DFT results

amorphous SiO2 with 4.1 OH per nm², tetrakis(dimethylamido)titanium adsorbed on a full inhibitor layer of bis(dimethylamino)dimethylsilane (bound by SiMe2(NMe2)2 + H* → SiC4H12N* + C2H7N; 2.1 per nm²), 1.45 nm² cell by rev-vdW-DF2//r2SCAN+rVV10 (remark: not checked against measurements; one patch of a glass that a learned potential made; the slab has a lower form) → adsorption energy of the intact molecule, negative when bound -0.63 eV